(NH4)(N3) (Pmna): theory against experiment

### Density
| source | value | notes |
|---|---|---|
| experiment | 1.346 g/cm³ | orthorhombic |
| experiment | 1.3459 g/cm³ | orthorhombic, F5_8 |
| experiment | 1.35 g/cm³ | solid |
| r2SCAN+rVV10 | 1.43 g/cm³ | calculated |

### Formation energy
| source | value | notes |
|---|---|---|
| experiment | 26.79 kcal/mol, or 0.1452 eV/atom | formation enthalpy, solid |
| experiment | 115.5 kJ/mol, or 0.1496 eV/atom | formation enthalpy, solid, 298 K |
| r2SCAN+rVV10 | -0.081 eV/atom | calculated |